Compound; System; Theory; Remark; Result
amorphous Ga-Zn oxide (Ga:Zn = 2:1); "Ga atom (neighbours O at 1.86, 1.88 and 1.94 Å; H at 1.56 Å; nearest metal Ga at 3.13 Å; 1.56 Å from the defect) at an O vacancy holding one H (charge -1; as H on metal; the missing O was bonded to 3 Ga; nearest metals Ga at 1.5 Å, Ga at 1.7 Å, Ga at 2.1 Å, Zn at 3.6 Å and Ga at 3.6 Å)"; r2SCAN; "such values missed their lab check; a learned potential made the glass; metals trap two of the electrons"; "nuclear quadrupole coupling constant C_Q of ⁷¹Ga 29.0 MHz; quadrupolar asymmetry parameter ηQ 0.87"
gaseous TiCl2(NEt2); name: dichloro(diethylamido)titanium; G0W0@ωB97X-D3(BJ)//ωB97X-D3(BJ); not checked against measurements; "EB of occupied level 1 (numbered from the HOMO, degenerate levels grouped) 8.2 eV; EB of occupied level 2 (numbered from the HOMO, degenerate levels grouped) 9.4 eV; EB of occupied level 3 (numbered from the HOMO, degenerate levels grouped) 11.2 eV; EB of occupied level 4 (numbered from the HOMO, degenerate levels grouped) 11.4 eV; EB of occupied level 5 (numbered from the HOMO, degenerate levels grouped) 11.7 eV; EB of occupied level 6 (numbered from the HOMO, degenerate levels grouped) 12.2 eV"
a-In-Zn-O (cation ratio In:Zn = 1:3); "O atom (bonded to 1 In and 3 Zn; 3.71 Å from the defect) at an O vacancy with one H 2.1 Å away (charge -1; as H on metal; the missing O was bonded to 2 In and 2 Zn; the metals nearest to the vacant site are Zn at 1.7 Å, In at 2.0 Å, Zn at 2.3 Å, In at 2.6 Å and Zn at 2.6 Å)"; HSE06 on r2SCAN geometries; "such values missed their lab check; a learned potential made the glass; it may ionize in a larger cell; metals trap two of the electrons, and in HSE06 such forms are almost never as stable as charge +1"; C_Q(¹⁷O) -2.96 MHz
gas-phase dissociative ionization e⁻ + AsMe2(NiPr2) → AsMe2 + NiPr2⁺ (rearranged) + 2 e⁻; -; r2SCAN-D4//ωB97X-D3(BJ); not checked against measurements; thermodynamic threshold (T = 0 K) 6.80 eV
interstitial Ni in amorphous TiSi2O6; net charge 0, mean of the cells; PBEsol on r2SCAN geometries; "not checked against measurements; a learned potential made the glass; an electronic state is unsure"; activation barrier for moving 10 Å from the ground-state site 1.50 eV
bare Pd(111) slab; "C atom (in CO; bonded to O, and to 3 Pd of the surface) of the adsorbed product of the step CoCp(CO)2 → Co(C5H5)(CO)* + CO*, adsorbed at a surface density of 0.95 × 10¹⁴ per cm²"; r2SCAN on r2SCAN+rVV10 geometries; "may be in another magnetic state; the product may have lower forms"; "C Bader charge (ground state) 0.87 e; Bader atomic charge q(C) in the core-hole final state, hole charge counted 0.15 e; ΔN_Bader of the adsorbate (core-hole state minus ground state, overestimates charge transfer) 1.17"
gaseous Ge(vinyl)4; name: tetravinylgermane; G0W0@ωB97X-D3(BJ)//ωB97X-D3(BJ); -; "EB of occupied level 1 (numbered from the HOMO, degenerate levels grouped) 9.9 eV; EB of occupied level 2 (numbered from the HOMO, degenerate levels grouped) 10.1 eV; EB of occupied level 3 (numbered from the HOMO, degenerate levels grouped) 10.9 eV; EB of occupied level 4 (numbered from the HOMO, degenerate levels grouped) 11.1 eV; EB of occupied level 5 (numbered from the HOMO, degenerate levels grouped) 13.3 eV; EB of occupied level 6 (numbered from the HOMO, degenerate levels grouped) 14.0 eV"
a-Ga-Zn-O (cation ratio Ga:Zn = 1:2); "Zn atom (bonded to 4 O; 3.74 Å from the defect) at an O vacancy with one H 3.9 Å away (charge -1; as H on metal; the missing O was bonded to 1 Ga and 3 Zn; the metals nearest to the vacant site are Zn at 1.5 Å, Zn at 1.6 Å, Zn at 1.8 Å, Zn at 2.0 Å and Zn at 3.3 Å)"; HSE06 on r2SCAN geometries; "such values missed their lab check; a learned potential made the glass; metals trap two of the electrons, and in HSE06 such forms are almost never as stable as charge +1"; ⁶⁷Zn quadrupole coupling constant (C_Q) -21.7 MHz
AlN(10-10) slab with a single H adsorbed on every top-layer N and a single NH2 on every top-layer Al; "band of the wag of NH2 bonded to Hf (mixed with the rock of NH2 bonded to Hf; one mode per cell) at the reacting site before the step N-H* + N-Hf(NH2)3* → (N)2Hf(NH2)2* + NH3 (earlier: HfCl4 binds at N-H and loses Cl as HCl, then NH3 replaces the grafted group's Cl with NH2, releasing HCl (three times)), supercell cross-section 0.9 nm²"; PBEsol; "another conformer than in r2SCAN+rVV10; less sure, as it couples to atoms that were held"; band position (harmonic approximation) 408 cm^-1
gas-phase intermediate on the protolysis route from SiH2INH2 + NH3 to SiH2(NH2)2 + HI; singlet PES, new Si–N bond alongside the initial H–N bond, without any other reacting bonds; PW6B95-D3(BJ)//ωB97X-D3(BJ); not checked against measurements; enthalpy relative to the separated reactants at 298 K 2.9 kJ mol⁻¹
indium gallium zinc oxide; lattice O atom given an initial recoil energy, layered, Ga/Zn-ordered structure, axes b < a < c, bonded to 2 Ga and 2 Zn, 182-atom cell at 0 K, kicked about 3° off the line of one of its bonds, towards that neighbour, 3° from pointing at a bonded neighbour, 82° from the c axis, on a line that passes 0.1 Å from the Ga atom 1.9 Å ahead, one trajectory after a recoil of 35.7 eV; r2SCAN molecular dynamics; may be off, as a trajectory didn't conserve energy well; "instantaneous KE of the primary recoil (t = 27.52 fs) 11.23 eV; instantaneous KE of the primary recoil (t = 41.48 fs) 2.84 eV; instantaneous KE of the primary recoil (t = 63.49 fs) 1.40 eV; instantaneous KE of the primary recoil (t = 95.24 fs) 0.51 eV; instantaneous KE of the primary recoil (t = 140.24 fs) 0.11 eV; instantaneous KE of the primary recoil (t = 207.74 fs) 0.14 eV"
6-atom Zn nucleus on a Rh(111) substrate; prior to any reaction with the substrate; r2SCAN+rVV10; "this method missed its lab check; a larger cell may hold a lower, longer shape; the program warned about an electronic state; the slab's magnetism may be an artefact"; energy of the heaped or upright form relative to the flat-lying form 1.00 eV